{"formula": "tetragonal Al2Pd9Nb", "sg": "No. 123", "case": "In_Pd center (site 2 of 4), 1 out of 36", "xc": "GGA-PBEsol", "DOS near E_F (about ±0.4 eV) [states/eV per atom]": 0.258}
{"formula": "trigonal SnGe3C2", "sg": "No. 156", "case": "(11-20) slab, 5.4 Å slab", "xc": "HSE", "remark": "doubtful: it includes the strain energy of another functional's geometry", "specific surface energy [J m⁻²]": 0.84}
{"formula": "trigonal Sn2S3Te", "sg": "No. 156", "case": "Ge_Sn center (next to 3 S and 3 Te), 1 out of 8", "xc": "mBEEF", "DOS near E_F (about ±0.4 eV) [states/eV per atom]": 0.241}
{"formula": "WMoS3Se", "sg": "Pmc21", "case": "sheet, 1 layer", "xc": "rVV10", "remark": "doubtful", "electron affinity [eV]": 4.37}